First-principles data

According to LC-ωPBE-D3(BJ)/SMD//B3LYP-D4 with no outer waters, the aqueous conversion of [NbO(HPO4)(OH)2(H2O)]⁻ (distorted octahedral, singlet, ligand bound by 2 phosphoryl O, protonated at phosphoryl O) to [NbO(HPO4)(OH)2]⁻ (square pyramidal, singlet, ligand bound by 2 phosphoryl O, protonated at phosphoryl O) (balanced by liquid water; ligand, in any protonation state: phosphate) (remark: not checked against measurements) has a standard-state Gibbs free energy change (25 °C) of -0.4 kJ mol⁻¹. At the ωB97M-V//r2SCAN+rVV10 level, the reaction O-H* + HfCp2Cl2 → O-Hf(C5H5)2Cl* + HCl (first ligand exchange) on m-HfO2(-111) surface with mixed hydroxylation, 2.3 bridging and 2.3 terminal OH per nm² (1.31 nm² cell) (remark: r2SCAN+rVV10 missed its lab check on barriers; a higher saddle may lie on the way; a lower path may exist; no saddle was found; the reference surface relaxed to a lower form; the surface rearranged as it relaxed) shows an activation energy from the start of the reaction path of 1.76 eV. According to r2SCAN, the γ-line for a rigid shift of 1/2[1-10] on the (111) plane of cubic zinc(II) sulfide (ZnS) (F-43m) (in the shuffle set, under 2% compressive biaxial strain in the plane) has a slip vector magnitude of 3.735 Å. At the r2SCAN+rVV10 level, the band of the bend of NH bonded to two Si (mixed with the antisymmetric Si-N stretch of NH bonded to two Si; 9 modes per cell) on β-Si3N4(0001) with 6.0 F and 6.0 NH per nm² (1.5 nm² cell) shows a contribution of the assigned motion to the band of 79 %. According to ωB97M-V/SMD//B3LYP-D4, the aqueous cleavage of the Si-Sb bond of SiH2(OH)-SbH2 (a cluster model of antimony-doped silicon) by HF2⁻ (3 further explicit waters, etchant at 1 mol/L, associative path) (remark: this method missed its lab check; the vibrations don't confirm a saddle) has a ΔG‡(TS1) vs. separated reactants (Si–F formation, 25 °C) of 47.9 kJ mol⁻¹. According to rev-vdW-DF2//r2SCAN+rVV10, the etch step CHF3(g) → CHF2 (on 1 O) + F (on 1 Ga) (CHF3 breaking its C-F bond) on pristine amorphous InGaZnO4 surface (1.16 nm² cell) (remark: not checked against measurements; a lower path may exist; one patch of a glass that a learned potential made) has an energy barrier from the adsorbed state of 1.85 eV, an energy of the transition state relative to the isolated reactants of 1.30 eV and a reverse activation barrier, E_a,rev of 2.96 eV. According to PBEsol on HSE06 geometries, a pair made of a substitutional Au atom and a substitutional N atom in diamond cubic silicon (Fd-3m) (charge +1, spin 1/2, about C1 symmetry, nucleus: Si with 4 Si at 2.35 to 2.39 Å, 5.97 Å from the atom with the most spin) has a local spin population from Voronoi analysis of 0.022 electrons. At the r2SCAN level, bcc W(110) roughened by 0.75 monolayer of its own atoms on random lattice sites (mean of 2 samples, 114 Å² surface cell) (remark: not checked against measurements) shows a fraction of reflected electrons with conserved in-plane wavevector of 0.36 and a share of reflected electrons that change band of 0.35.